Computed values

When a KNaZnSe₂(001) slab in C2/c (10.8 Å film) is calculated with DFT (LDA), the conduction band minimum below the vacuum level is 2.65 eV.